Compound; Space group; Case; Theory; Enthalpy of formation [eV/atom]; experiment
Ti3V2B4C3; P-3m1; -; GGA-PBE; -0.80; -
TaMoO4; P-1, No. 2; -; r²SCAN; -2.57; -
SrAl2ThO6; Pmma, No. 51; -; r²SCAN; -3.55; -
BaY2Se4; Pm, No. 6; -; HSEsol; -2.21; -
Na3Cr4O8; R-3m, No. 166; -; GGA-PBE; -1.86; -
Ba3TaS5; P63/mcm, No. 193; -; r2SCAN+rVV10; -1.90; -
WSeBr3; C2/m, No. 12; -; r2SCAN+rVV10; -0.57; -
YCu5S4; C2/m, No. 12; spin-unpolarized; GGA-PBE; -0.62; -
sodium tetrachloroferrate(III); Cmc21, No. 36; -; r2SCAN+U+rVV10; -1.32; -
Cu2TeS3; Cm; -; r2SCAN+rVV10; -0.15; -
hessite (disilver telluride); -; -; r²SCAN; -0.09; formation enthalpy -37.2 kJ/mol (298 K)
Cs2MnS4; Iba2, No. 45; -; r²SCAN; -0.97; -
γ-disilver tungstate; Fd-3m, No. 227; -; r2SCANh; -1.39; Ag2WO4 (phase not stated): formation enthalpy -1.37 eV/atom (298 K)
CsPaF6; Cmme, No. 67; -; r²SCAN; -3.90; -
wurtzstannite Cu2MnGeS4; -; -; r²SCAN; -0.59; -
LuMgBC2; Cm; -; r²SCAN; -0.24; -
LiCo2AsO6; C2/m, No. 12; spin-unpolarized; r2SCAN+U; -1.50; -
EuRe2; P63/mmc, No. 194; -; r²SCAN; 0.20; -
BiBO3; P6322; -; r2SCAN+rVV10; -2.00; -
HfPtSi; P-62m; -; r²SCAN; -1.10; -
PrRh2B2C; I4/mmm, No. 139; -; r2SCAN+rVV10; -0.65; -
rubidium tetrachloroferrate(III); I41/a, No. 88; -; r2SCAN+rVV10; -1.60; -
Rb3SbBrCl5; P1; -; r2SCAN+rVV10; -1.76; -
Na2LiScO2(N3)2; C2/m, No. 12; -; r2SCANh; -1.10; -
Na2BeSi5O12; C2, No. 5; -; r²SCAN; -2.87; -
Cs2ZnSiO4; Fmm2, No. 42; -; r2SCANh; -2.28; -
CsCrF3; P3121, No. 152; -; r2SCAN+rVV10; -2.90; -
(PBr3)(P4O9); R3m, No. 160; -; r2SCAN+D3; -1.62; -
S8I; P-1, No. 2; -; r2SCAN+D4; 0.02; -
LiOH·3H2O; Pm, No. 6; -; r2SCAN+D4; -1.21; -
LiCuRuF6; C2, No. 5; -; r2SCAN+rVV10; -2.17; -
CsCu3S2; P-3m1, No. 164; -; HSEsol; -0.66; -